tetragonal Cs2CaMgSb2 in P-4m2, tetragonal / r²SCAN / calculated band gap: 1.6 eV
orthorhombic LaTaO4 / SCAN+rVV10 / calculated band gap: 3.9 eV
Pb2Cd2S3Se in R3m / HSE / calculated band gap: 1.4 eV
delafossite AgInO2 in R-3m / r2SCANh / calculated band gap: 1.5 eV; vs expt.: band gap = 1.92 eV (α, delafossite)
orthorhombic HfTiI5Br in Amm2, orthorhombic, 2 + 2 superlattice / r2SCAN+D3(BJ) / calculated band gap: 0.0 eV
monoclinic AgCuGa2Se2Te2 in C2, monoclinic / DFT-LDA (remark: doubtful: the gap is so narrow that the bands may be crossed or inverted) / calculated band gap: 0.1 eV
tetragonal RbKBa2P2 in P-4m2, tetragonal, 1 + 1 superlattice / DD-RSH-CAM / calculated band gap: 1.9 eV
CuHg2BS4 in I-4 / SOGGA11-X / calculated band gap: 3.1 eV
monoclinic BaEuZn4Si3Ge in Cm, monoclinic, 2 + 2 superlattice / r²SCAN / calculated band gap: 0.0 eV
orthorhombic LaAgO3 in Ama2, orthorhombic / PBEsol0 / calculated band gap: 3.4 eV
orthorhombic Hf2Ti2In in Pmmn, orthorhombic, 2 + 2 superlattice / r²SCAN / calculated band gap: 0.0 eV
Co2AlSi2 in P-3m1 / HSEsol / calculated band gap: 0.0 eV